Computed values

With HSE06, we obtain for BaCdPF in No. 129 a volume of 23 Å³/atom. With r2SCAN, we obtain for ZrTa₂N in No. 129 a shear modulus of 81 GPa and a Young's modulus of 216 GPa. Calculations on CdGaAlS4 in I-4 with HSE06, with r2SCAN's spin-orbit correction yield a calculated band gap in the cell of 3.59 eV. With r2SCAN+U, we obtain for Y3VO6 in R-3 a shear modulus of 26 GPa and a Young's modulus of 73 GPa. Calculations on CaNi₅ in No. 191 with PBEsol yield a formation energy of -0.1 eV/atom. Calculations on LiCdPS₄ in No. 82 with HSE06 yield a calculated band gap of 4.0 eV. Calculations on Cs₅AgO₂Te in No. 123 with the RPA on the volume (on r2SCAN's orbitals) yield a volume by the RPA of 38.47 Å³ per atom. With r2SCAN+U, we obtain for NaCu3F7 in C2/c a formation energy of -2.1 eV/atom. With DD-r2SCANH with spin-orbit coupling, we obtain for RbZnScTe₃ in No. 63 a calculated band gap of 1.8 eV. Calculations on a SnWO₄(121) slab in No. 52 with r2SCAN yield a surface energy of 0.4 J/m2. With r2SCAN, we obtain for a ZrSnO₄(111) slab in No. 13 a surface energy of 1.3 J/m2. With r2SCAN, we obtain for a Cs₂LiBiF₆(111) slab in No. 225 an ionization energy of 5.7 eV. Calculations on Sm2PtGe2 in C2/m with r2SCAN yield a density of 9.72 g/cm³, an energy above competing phases of 17 meV/atom and a states at Fermi level of 0.52 per eV per atom. Calculations on TlCo₃O₆ in No. 12 with r2SCAN+U yield a net magnetic moment of 0.0 μB/atom. With optB86b-vdW, we obtain for Bi2Sn3Se6 in Pnma a volume of 28 Å³/atom. Calculations on Mo15S19 in P63/m with r2SCAN yield a density of 4.81 g/cm³, an energy above competing phases of 73 meV/atom, a cohesive energy of 4.88 eV/atom and a states at Fermi level of 0.52 per eV per atom. Calculations on defect chalcopyrite ZnGa₂Te₄ in No. 82 with r2SCAN yield a change of the gap with temperature near 300 K at a fixed lattice, with r2SCAN's phonons of -0.444 meV/K. With r2SCAN, we obtain for La4Ag2O in I4/mmm a shear modulus of 19 GPa and a Young's modulus of 52 GPa. With r2SCAN+rVV10, we obtain for MgGaAlTe₄ in No. 82 a density of 4.68 g/cm³, an energy above competing phases of 0 meV/atom and a cohesive energy of 3.29 eV/atom. With r2SCAN, we obtain for Ce₃Rh₂Ga₂ in No. 57 a net magnetic moment of 0.0 μB/atom. Calculations on a Ti₃CuGa₂(010) slab in No. 65 with r2SCAN yield a work function of 4.2 eV. Calculations on Mg₂Al₄Si₅O₁₈ in No. 66 with r2SCAN yield a formation energy of -3.1 eV/atom. In experiments on Mg2Al4Si5O18 (Cccm), the formation enthalpy is -9166.5 kJ/mol (cordierite, 298 K). Calculations on a CsAsCl₄(010) slab in No. 4 with r2SCAN yield a surface energy of 0.1 J/m2. With HSE06, we obtain for cubic CsPbBr₃ a calculated band gap of 2.3 eV.